Calculated properties

## Li5N (space group P6/mmm)
r2SCAN meta-GGA results
net moment: 0.00 μB per atom

## Nb5O6 (space group C2/m)
r2SCAN meta-GGA results
net moment: 0.00 μB per atom

## PtTi3P2 (space group Pm)
r2SCAN+rVV10 results
remark: the magnetic order is undecided
net moment: 0.00 μB per atom

## SnScLaO5 (space group Pnma)
r2SCAN+rVV10 results
net moment: 0.00 μB per atom

## Sc2Ni2O5 (space group P-1)
r2SCAN+U results
net moment: 0.00 μB per atom

## LiO2 (space group R-3m)
r2SCAN meta-GGA results
remark: the magnetic order is undecided
net moment: 0.00 μB per atom

## Bi3Mn3O11 (space group Pn-3)
r2SCAN+U results
net moment: 0.47 μB per atom

## AlCoNiO4 (space group I-42d)
r2SCAN meta-GGA results
net moment: 0.00 μB per atom

## Mn2WO7 (space group Immm)
r2SCAN+U+rVV10 results
net moment: 0.00 μB per atom

## InZnSc (space group F-43m)
r2SCAN meta-GGA results
net moment: 0.00 μB per atom

## CuCaO2 (space group Cmmm)
HSE06 hybrid DFT results
net moment: 0.00 μB per atom

## W6Fe3Mn12NiNaO36 (space group P1)
r2SCAN+U results
net moment: 0.73 μB per atom

## CuFeO3H2F (space group P21/m)
r2SCAN+U+rVV10 results
net moment: 0.00 μB per atom

## CrVTe4 (space group Pmn21)
r2SCAN+rVV10 results
net moment: 0.84 μB per atom

## NaFeO4Se (space group P21/c)
r2SCAN+U+rVV10 results
net moment: 0.00 μB per atom

## Lu3O4 (space group P21/c)
r2SCAN meta-GGA results
net moment: 0.00 μB per atom

## Nb2Sc7B6O6 (space group P-3m1)
r2SCAN meta-GGA results
net moment: 0.00 μB per atom

## ZnCr3B (space group I4/mmm)
r2SCAN meta-GGA results
net moment: 0.00 μB per atom

## AlCo6Ta6 (space group R-3m)
r2SCAN meta-GGA results
remark: the magnetic order is undecided
net moment: 0.00 μB per atom

## SnNiSb2S6 (space group Pmn21)
r2SCAN+rVV10 results
net moment: 0.00 μB per atom

## Hf3In2Ga (space group I4mm)
r2SCAN meta-GGA results
remark: the magnetic order is undecided
net moment: 0.03 μB per atom

## CoCuRbO2 (space group Fmmm)
r2SCAN+U results
net moment: 0.00 μB per atom

## VPS3 (space group Pnnm)
r2SCAN+rVV10 results
net moment: 0.00 μB per atom

## Co2SiPN4 (space group I-4)
r2SCAN meta-GGA results
remark: the magnetic order is undecided
net moment: 0.00 μB per atom

## Mo2SrO4 (space group P4/mbm)
r2SCAN meta-GGA results
remark: the magnetic order is undecided
net moment: 0.00 μB per atom

## Cu2AgSbO4 (space group Amm2)
r2SCAN+rVV10 results
net moment: 0.00 μB per atom

## SnBi2CaO8 (space group P-1)
r2SCAN meta-GGA results
net moment: 0.00 μB per atom

## Mo2SrO7 (space group P21/c)
r2SCAN meta-GGA results
net moment: 0.00 μB per atom

## Nb4Si (space group P4/nbm)
r2SCAN meta-GGA results
net moment: 0.00 μB per atom

## Ti3N (space group P-31c)
r2SCAN meta-GGA results
net moment: 0.00 μB per atom

## Ba2(C2O4)(O2) (space group C2/m)
r2SCAN meta-GGA results
net moment: 0.00 μB per atom

## Ir2GaFe3O9 (space group P63/mcm)
r2SCAN meta-GGA results
remark: the magnetic order is undecided
net moment: 0.33 μB per atom